PdTe5 (space group P2/m) by HSE06 -> volume 29 Å³ per atom